compound; system; theory; remark; vertical level above valence band of orthorhombic Hf0.5Zr0.5O2 (charge 0 to +1) [eV]; relaxation energy after the vertical transition (charge 0 to +1) [eV]; mass-weighted displacement ΔQ between the charge states (+1/0) [amu^½ Å]
V_O near the orthorhombic Hf0.5Zr0.5O2(100)/amorphous SiO2 interface; 0.7 Å into the orthorhombic Hf0.5Zr0.5O2 layer from interface 1, coordinated by 1 Hf plus 1 Zr; DFT-HSE06; "one site in one model; this method missed its lab check"; 3.75; 1.13; 4.3